monoclinic Hf3MgN5Na (space group Cm); DFT-r2SCAN; ρ 9.25 g/cm^3; signed distance to the hull of all other phases (positive above) 33 meV per atom; cohesion energy 6.22 eV/atom
SrYAlTiO6 (space group Pc); DFT-r2SCAN; enthalpy of formation -3.5 eV/atom
monoclinic FFeO3Ti (space group Cc); r²SCAN+U; highest magnetic moment on any atom 3.94 Bohr magnetons; energy of the lowest non-ferromagnetic order relative to the ferromagnetic state -117.4 meV per magnetic atom
orthorhombic Ga2Mo4Ti (space group Pmm2); PET-MAD, harmonic, on a structure that the potential relaxed and DFT didn't; lowest Γ-point optical phonon frequency from a machine-learned potential (negative if imaginary) 24 cm-1; highest Γ-point phonon frequency without LO-TO splitting (machine-learning potential) 313 cm-1; lowest phonon frequency at cell-doubling wavevectors from a machine-learning potential (negative if imaginary) 12 cm-1; wavenumber of the largest imaginary mode from a machine-learned force field (written as negative, 0 if absent) 0 cm-1; upper limit of the phonon spectrum predicted by an ML potential 313 cm-1; first moment of the normalised phonon DOS from a machine-learned potential 185 cm-1
tetragonal AgAlNi4Zn4 (space group P4/m); r²SCAN+rVV10; V/N 12 A^3/atom
orthorhombic BFeGa (space group Pmmm); DFT-r2SCAN; ρ 6.70 g/cm^3; signed distance to the hull of all other phases (positive above) 98 meV per atom; cohesion energy 4.64 eV/atom; DOS at the Fermi level 0.30 per eV per atom
AlRhO3 (space group R-3), no spin; r²SCAN+U; V/N 10 A^3/atom
monoclinic NbNiO5Y (space group Pc); r²SCAN+U; net spin moment 0.0 Bohr magnetons per atom
triclinic AlIrNbTe5 (space group P1); r²SCAN+rVV10; enthalpy of formation -0.4 eV/atom
orthorhombic NiSi2V (space group Immm); DFT-r2SCAN; highest magnetic moment on any atom 1.19 Bohr magnetons; net magnetization 0.00 T; absolute DOS spin polarization at E_F 0.00 %; energy of the lowest non-ferromagnetic order relative to the ferromagnetic state -15 meV per magnetic atom
monoclinic Hf2S5 (space group P2_1/m); r²SCAN+rVV10; V/N 21 A^3/atom
orthorhombic CrInMnSbTi4 (space group Pmm2); DFT-r2SCAN; net spin moment 0.1 Bohr magnetons per atom